Calculated properties

formula  functional  remark  point-defect segregation energy from bulk RuAl (negative if exothermic) [eV]
diffusion of the interstitial B along the Σ9 (221)[1-10] symmetric tilt grain boundary in CsCl-type RuAl  RPBE  not checked against measurements; some host atoms leave their sites in the lowest form  -1.57